Computed values

C<sub>3</sub>H<sub>9</sub>N<sub>9</sub>O (space group P2<sub>1</sub>) | r2SCAN+rVV10 | average net Bader charge per C atom: 1.81 e | average net Bader charge per H atom: 0.50 e | average net Bader charge per O atom: -1.27 e | average net Bader charge per N atom: -0.96 e
potassium manganese uranium telluride K<sub>2</sub>MnU<sub>2</sub>Te<sub>6</sub> (space group C2/m) | r2SCAN+rVV10 | average net Bader charge per K atom: 0.80 e | average net Bader charge per Mn atom: 1.06 e | average net Bader charge per U atom: 1.76 e | average net Bader charge per Te atom: -1.03 e
Ru-Cu-Al compound RuCu<sub>2</sub>Al<sub>3</sub> (space group P4/mmm) | r2SCAN | average net Bader charge per Ru atom: -2.69 e | average net Bader charge per Cu atom: -1.22 e | average net Bader charge per Al atom: 1.71 e
Sr2TaMoO6 (space group I4/m) | r2SCAN+U | average net Bader charge per Sr atom: 1.63 e | average net Bader charge per Ta atom: 2.97 e | average net Bader charge per Mo atom: 2.00 e | average net Bader charge per O atom: -1.37 e
Mg-Cu-Au compound Mg<sub>2</sub>Cu<sub>4</sub>Au<sub>3</sub> (space group C2/m) | r2SCAN | average net Bader charge per Mg atom: 1.62 e | average net Bader charge per Cu atom: -0.09 e | average net Bader charge per Au atom: -0.95 e
platinum zinc germanide Pt<sub>12</sub>Zn<sub>3</sub>Ge (space group P4/mmm) | r2SCAN | average net Bader charge per Pt atom: -0.27 e | average net Bader charge per Zn atom: 0.81 e | average net Bader charge per Ge atom: 0.81 e
Co-Rh-Pt compound CoRh<sub>2</sub>Pt<sub>9</sub> (space group P4/mmm) | r2SCAN | average net Bader charge per Co atom: 0.79 e | average net Bader charge per Rh atom: 0.26 e | average net Bader charge per Pt atom: -0.15 e
CoCr<sub>2</sub>GeO<sub>6</sub> (space group R3) | r2SCAN+U | average net Bader charge per Co atom: 1.41 e | average net Bader charge per Cr atom: 1.88 e | average net Bader charge per Ge atom: 2.49 e | average net Bader charge per O atom: -1.28 e
magnesium chromium vanadium oxide MgCrVO<sub>4</sub> (space group Imma) | r2SCAN+U | average net Bader charge per Mg atom: 1.75 e | average net Bader charge per Cr atom: 1.85 e | average net Bader charge per V atom: 1.94 e | average net Bader charge per O atom: -1.38 e
Ta7In (space group Cmmm) | r2SCAN | average net Bader charge per Ta atom: 0.09 e | average net Bader charge per In atom: -0.62 e
Co-Zn-Ga compound CoZn<sub>2</sub>Ga (space group Pmmn) | r2SCAN | average net Bader charge per Co atom: -0.30 e | average net Bader charge per Zn atom: 0.10 e | average net Bader charge per Ga atom: 0.10 e
potassium beryllium zirconium chloride K<sub>8</sub>BeZr<sub>6</sub>Cl<sub>20</sub> (space group Fm-3m) | r2SCAN+rVV10 | average net Bader charge per K atom: 0.87 e | average net Bader charge per Be atom: -1.37 e | average net Bader charge per Zr atom: 1.65 e | average net Bader charge per Cl atom: -0.77 e
thallium bismuth fluoride Tl<sub>4</sub>BiF<sub>7</sub> (space group C2/m) | r2SCAN+rVV10 | average net Bader charge per Tl atom: 0.84 e | average net Bader charge per Bi atom: 2.23 e | average net Bader charge per F atom: -0.80 e
AgCo3(HPO4)2(PO4) (space group C2/c) | r2SCAN+U | average net Bader charge per Ag atom: 0.72 e | average net Bader charge per Co atom: 1.49 e | average net Bader charge per H atom: 0.67 e | average net Bader charge per P atom: 3.87 e | average net Bader charge per O atom: -1.51 e
C<sub>12</sub>H<sub>14</sub>CuN<sub>4</sub>O<sub>4</sub> (space group Fdd2) | r2SCAN+rVV10 | average net Bader charge per Cu atom: 1.17 e | average net Bader charge per C atom: 0.45 e | average net Bader charge per O atom: -1.25 e | average net Bader charge per N atom: -0.84 e | average net Bader charge per H atom: 0.12 e
rubidium lithium palladium oxide Rb<sub>2</sub>Li<sub>2</sub>PdO<sub>4</sub> (space group C2/m) | r2SCAN | average net Bader charge per Rb atom: 0.82 e | average net Bader charge per Li atom: 0.87 e | average net Bader charge per Pd atom: 1.34 e | average net Bader charge per O atom: -1.18 e
Li<sub>3</sub>Fe<sub>2</sub>(PO<sub>4</sub>)<sub>3</sub> (lithium iron(III) phosphate) (space group R-3) | r2SCAN+U | average net Bader charge per Li atom: 0.91 e | average net Bader charge per Fe atom: 2.06 e | average net Bader charge per P atom: 3.89 e | average net Bader charge per O atom: -1.54 e
Mg-Ir-Al compound MgIr<sub>5</sub>Al<sub>4</sub> (space group P4/mmm) | r2SCAN | average net Bader charge per Mg atom: 1.62 e | average net Bader charge per Ir atom: -2.15 e | average net Bader charge per Al atom: 2.28 e
LaRuRhP2 (space group I-4m2) | r2SCAN | average net Bader charge per La atom: 1.57 e | average net Bader charge per Ru atom: -0.12 e | average net Bader charge per Rh atom: -0.32 e | average net Bader charge per P atom: -0.57 e
radium platinum scandium oxide Ra<sub>2</sub>PtScO<sub>6</sub> (space group Fm-3m) | r2SCAN | average net Bader charge per Ra atom: 1.62 e | average net Bader charge per Pt atom: 1.76 e | average net Bader charge per Sc atom: 2.08 e | average net Bader charge per O atom: -1.18 e
Pd<sub>2</sub>O<sub>2</sub>F<sub>3</sub> (space group C2/c) | r2SCAN | average net Bader charge per Pd atom: 1.59 e | average net Bader charge per O atom: -0.73 e | average net Bader charge per F atom: -0.57 e
C<sub>6</sub>H<sub>2</sub>K<sub>2</sub>N<sub>2</sub>O<sub>4</sub> (space group Pnma) | r2SCAN+rVV10 | average net Bader charge per K atom: 0.88 e | average net Bader charge per C atom: 0.97 e | average net Bader charge per O atom: -1.29 e | average net Bader charge per N atom: -1.30 e | average net Bader charge per H atom: 0.10 e
Cu2Au (space group Pnma) | r2SCAN | average net Bader charge per Cu atom: 0.24 e | average net Bader charge per Au atom: -0.48 e
barium rhodium iodide Ba<sub>5</sub>RhI<sub>5</sub> (space group C2/m) | r2SCAN+rVV10 | average net Bader charge per Ba atom: 1.25 e | average net Bader charge per Rh atom: -2.19 e | average net Bader charge per I atom: -0.81 e
KLiPuSe3 (space group Cmcm) | r2SCAN+rVV10 | average net Bader charge per K atom: 0.83 e | average net Bader charge per Li atom: 0.86 e | average net Bader charge per Pu atom: 1.82 e | average net Bader charge per Se atom: -1.17 e
Mn-Au-In compound MnAu<sub>8</sub>In<sub>2</sub> (space group C2/m) | r2SCAN | average net Bader charge per Mn atom: 1.01 e | average net Bader charge per Au atom: -0.34 e | average net Bader charge per In atom: 0.87 e
Ta-Fe-Zn compound Ta<sub>4</sub>FeZn (space group P4/mcc) | r2SCAN | average net Bader charge per Ta atom: 0.58 e | average net Bader charge per Fe atom: -1.28 e | average net Bader charge per Zn atom: -1.03 e
TbFe4Al8 (space group I4/mmm, tetragonal) | r2SCAN | average net Bader charge per Tb atom: 1.40 e | average net Bader charge per Fe atom: -1.90 e | average net Bader charge per Al atom: 0.77 e
Li2LaYSe4 (space group P2/m) | r2SCAN | average net Bader charge per Li atom: 0.91 e | average net Bader charge per La atom: 1.83 e | average net Bader charge per Y atom: 1.97 e | average net Bader charge per Se atom: -1.41 e
lithium silver magnesium fluoride Li<sub>2</sub>Ag<sub>2</sub>MgF<sub>6</sub> (space group C2/m) | r2SCAN | average net Bader charge per Li atom: 0.92 e | average net Bader charge per Ag atom: 0.75 e | average net Bader charge per Mg atom: 1.78 e | average net Bader charge per F atom: -0.85 e
cesium rubidium aluminum arsenide Cs<sub>2</sub>RbAlAs<sub>2</sub> (space group Ibam) | r2SCAN+rVV10 | average net Bader charge per Cs atom: 0.69 e | average net Bader charge per Rb atom: 0.70 e | average net Bader charge per Al atom: 1.89 e | average net Bader charge per As atom: -1.99 e
rock-salt ytterbium(II) selenide | r2SCAN+rVV10 | average net Bader charge per Yb atom: 1.49 e | average net Bader charge per Se atom: -1.49 e